DFT results

| Formula | Case | Method | Energy relative to the unstrained structure [meV/atom] | Mean in-plane normal stress in the tension-positive convention [GPa] |
|---|---|---|---|---|
| cubic AlF₃ | (001) biaxial strain, ε = -1% | PET-MAD-S 1.6 (machine-learned potential) | 2.580 | -3.620 |